Calculations on substitutional cobalt on the zinc site in zinc oxide (ZnO) (neutral defect with 3 unpaired electrons, concentration 1 × 10²⁰ cm⁻³) with r2SCAN + T-matrix and Boltzmann transport (remark: this method missed its lab check; leaves out scattering by the defect's spin or reorientation; the change in the bonds probably reaches beyond the atoms calculated) yield a mean defect scattering rate of 1.5 THz phonons of 0.080 ns⁻¹, a mean defect scattering rate of 2 THz phonons of 0.23 ns⁻¹, a mean defect scattering rate of 3 THz phonons of 1.2 ns⁻¹ and a mean defect scattering rate of 4 THz phonons of 1.3 ns⁻¹.
Calculations on the reaction SiH2Cl2* → SiH2Cl* + Cl* on Ni/Si-terminated NiSi(111) precovered with 1.3 iPr-amd per nm² (1.54 nm² cell, iPr-amd: N,N'-diisopropylacetamidinate) with r2SCAN+rVV10//rev-vdW-DF2 (remark: the same calculation in rev-vdW-DF2 missed its lab check on clean surfaces' barriers; the clean surface's cell may differ in width; the clean surface's value is doubtful; it binds differently on the clean surface) yield a coverage-induced shift of the transition-state energy from its clean-surface value, both relative to the gas phase of 0.13 eV.
Calculations on gaseous SnCl3(OCH2CF3) (name: trichloro(2,2,2-trifluoroethoxo)tin) with G0W0@ωB97X-D3(BJ)//ωB97X-D3(BJ) (remark: not checked against measurements) yield a negative of the energy of occupied level 2 relative to vacuum, counted from the highest, degenerate levels grouped of 12.2 eV, a negative of the energy of occupied level 3 relative to vacuum, counted from the highest, degenerate levels grouped of 12.4 eV, a negative of the energy of occupied level 4 relative to vacuum, counted from the highest, degenerate levels grouped of 12.8 eV, a negative of the energy of occupied level 5 relative to vacuum, counted from the highest, degenerate levels grouped of 13.1 eV, a negative of the energy of occupied level 6 relative to vacuum, counted from the highest, degenerate levels grouped of 14.2 eV and a negative of the energy of occupied level 7 relative to vacuum, counted from the highest, degenerate levels grouped of 14.3 eV.
With RPBE on r2SCAN geometries, we obtain for Sb migration by the vacancy mechanism in TaB2 in P6/mmm (on Ta's site, paired with a vacancy of Ta) (remark: not checked against measurements) a solute–vacancy binding energy (positive = attractive) of 0.39 eV.
With LAK on r2SCAN geometries, we obtain for a Zn atom (bonded to 4 O; 3.80 Å from the defect) at an O vacancy holding one H (charge -1; as H on metal; the missing O was bonded to 1 Ga and 2 Zn; nearest metals Zn at 1.5 Å, Zn at 2.1 Å, Ga at 2.7 Å, Ga at 2.9 Å and Ga at 3.4 Å) in amorphous Ga-Zn-O with Ga:Zn = 1:1 (remark: such values missed their lab check; a learned potential made the glass; metals trap two of the electrons) a zinc-67 quadrupolar coupling C_Q of -18.4 MHz.
With RPBE//rev-vdW-DF2, we obtain for CH$_{2}$CHCC(ads) → CHCHCC(ads) + H(ads) on C54-TiSi$_{2}$(131) (Si/Ti termination, a < b < c) (remark: not checked against measurements) an energy change of the surface reaction, each species adsorbed on its own of 0.31 eV.
Calculations on the intermediate in the aqueous cleavage of the Si-Ge bond of SiH2-Ge on an edge of a ten-atom cage cut from silicon and capped with H, as on a (100) face, with Si elsewhere (a cluster model of SiGe) by OH⁻ (3 further explicit waters, etchant at 1 mol/L, direct path with no adduct; at this point: with the bond broken and a new group on the center) with B3LYP-D4/C-PCM yield a Si–Ge(leaving group) distance of 4.270 Å, a length of the new Si-O bond of 1.670 Å and a bond angle between the newly attached and departing groups of 43 degrees.
Calculations on an O atom (neighbours Ga at 1.88 Å (which has 5 O), Ga at 1.96 Å (5 O), In at 2.19 Å (6 O), In at 2.33 Å (6 O)) in amorphous In-Ga-O with In:Ga = 1:5 (pristine structure from quench run 4) with r2SCAN ΔSCF (remark: not checked against measurements; a learned potential made the glass) yield a core-electron binding energy shift ΔCEBE of O 1s from the O mean in the defect-free film of 0.01 eV.